Task: estimate the r²SCAN+SOC result for C-site N (N_C) (site 2 of 4) in orthorhombic Ta₂TiC₃ (Pmmm) (16.7% N-doped).
Answer: mean density of states in a window of roughly ±0.4 eV centred on EF 0.320 states/eV per atom

Q: What does DFT-r2SCAN give for orthorhombic Ta₂WTiC₄ (Cmmm)?
A: The mean density of states in a window of roughly ±0.4 eV centred on EF is 0.318 states/eV per atom.

Task: estimate the BLYP result for rock-salt YS (Fm-3m).
Answer: mean density of states in a window of roughly ±0.4 eV centred on EF 0.481 states/eV per atom

Task: estimate the DFT-HSE06 result for Ti-site Hf (Hf_Ti) (site 1 of 2) in tetragonal ZrTi₂NbN₄ (P4mm) (substitution level 1/8).
Answer: mean density of states in a window of roughly ±0.4 eV centred on EF 0.338 states/eV per atom

Task: estimate the HISS result for TaNb (R-3m).
Answer: mean density of states in a window of roughly ±0.4 eV centred on EF 0.646 states/eV per atom, GH 70.16 GPa, aggregate Young's modulus Y (VRH) 189.2 GPa, highest Gamma-point phonon wavenumber of the calculated cell 335.2 1/cm, mixing enthalpy (reference states: Nb and Ta, both in space group Fd3̄m) -48.76 meV per atom and νH 0.349

Q: What does DFT-PBEsol give for Si-site Be (Be_Si) in tetragonal Ta₂Si (I4/mcm) (12.5% Be-doped)?
A: The mean density of states in a window of roughly ±0.4 eV centred on EF is 0.566 states/eV per atom.

Q: What does BEEF-vdW give for Sb substituting for Mn in MnCo2Ge (Fm-3m) (1 in 8)?
A: The mean density of states in a window of roughly ±0.4 eV centred on EF is 0.355 states/eV per atom, the electron spin polarization in an energy window around EF is 60.98 %, the total spin moment ms of the cell is 38.01 μ_B and the maximum atom-resolved spin moment is 3.165 μ_B.

Q: What does r²SCAN+rVV10 give for tetragonal Ti₂MoGa₂ (P4/mbm)?
A: The mean density of states in a window of roughly ±0.4 eV centred on EF is 0.631 states/eV per atom.